DFT results

1. Zr2RuGe2 (space group P4/mbm, #127), +1% [110] uniaxial strain, lateral dimensions fixed: r2SCAN density of states within about 0.2 eV of the Fermi level 0.317 states/eV per atom, energy relative to the unstrained cell 1.697 meV/atom, uniaxial stress, positive in tension 3.062 GPa
2. AuPdSn4 (space group I-4m2): PBEsol density of states within about 0.2 eV of the Fermi level 0.439 states/eV per atom
3. ZrRuCoAl (space group F-43m, #216): PBEsol density of states within about 0.2 eV of the Fermi level 0.162 states/eV per atom, mean Fermi velocity 3.432 10⁵ m/s, shear modulus (Hill average) 98.10 GPa, Young's modulus (Hill average) 252.1 GPa, elastic constant C11 333.4 GPa, elastic constant C12 126.2 GPa
4. UPtGa5 (space group P4/mmm): TM (remark: not the ground state) density of states within about 0.2 eV of the Fermi level 0.715 states/eV per atom, spin polarisation near the Fermi level 43.92 %